Relaxed structures from a DFT study of a free-standing (111) film of 5 cation layers cut from monoclinic (P21/c) ZrO2; with 1 NH3 taken up on each face per 49 Å² cell

They can include metastable forms, forms that only their symmetry keeps from distorting, and reference structures, such as a clean host or a free molecule. Many lattices were held, and may come from another functional. Learned potentials proposed many of the starting structures, and made any amorphous part.

A film (6 H, 2 N, 40 O and 20 Zr atoms), relaxed in r2SCAN+rVV10:
68
Lattice="7.3283 0 0 -3.1496 6.743 0 0 0 30.6" pbc="T T F"
H 0.536 3.904 7.002
H -1.095 4.035 7.03
N -0.294 3.683 7.542
H -0.369 2.668 7.691
O -1.19 6.16 8.451
O 1.803 5.427 8.726
O -0.342 1.183 8.807
O 3.486 2.075 8.983
Zr 5.221 0.631 9.515
Zr 1.672 1.066 9.462
Zr -0.183 4.817 9.602
Zr 3.178 4.128 9.766
O 1.283 3.229 10.095
O 5.246 4.123 10.124
O 0.133 6.654 10.583
O 3.102 5.967 10.78
O 5.506 1.627 11.287
O 1.112 0.97 11.495
O 3.277 3.412 11.711
O -0.167 4.397 11.88
Zr 5.304 3.417 12.223
Zr 1.36 2.949 12.34
Zr 6.564 0.217 12.526
Zr -0.474 6.503 12.607
O -2.38 5.52 12.954
O 1.512 6.546 13.151
O -0.464 2.208 13.351
O 2.406 1.522 13.602
O 1.834 3.973 14.074
O 4.705 3.26 14.306
O -0.42 5.63 14.587
O 3.479 6.681 14.758
Zr 1.572 5.701 15.138
Zr -2.333 5.216 15.181
Zr 2.834 2.539 15.345
Zr 6.25 2.055 15.411
O 4.349 1.079 15.789
O 0.921 2.119 15.94
O 3.127 4.491 16.225
O -1.34 3.785 16.464
O -1.892 6.232 16.923
O 0.97 5.556 17.197
O 6.318 1.218 17.393
O 2.879 2.237 17.591
Zr 0.988 1.241 17.898
Zr 4.419 0.803 18.033
Zr -0.889 4.803 18.206
Zr 2.537 4.345 18.328
O 0.64 3.355 18.642
O 4.542 4.379 18.85
O 2.547 0.029 19.053
O 2.323 6.144 19.257
O 4.718 1.802 19.8
O 0.388 1.094 19.912
O 2.549 3.65 20.391
O -0.789 4.516 20.492
Zr 0.633 2.895 20.818
Zr 4.631 3.606 20.865
Zr 5.769 0.339 21.044
Zr -1.138 6.689 21.089
O 4.35 5.748 21.547
O 6.149 2.276 21.804
O 0.841 6.559 21.754
O 1.673 1.651 22.066
H 2.99 2.505 22.861
N 3.77 3.179 22.999
H 3.403 4.012 23.448
H 4.475 2.764 23.598
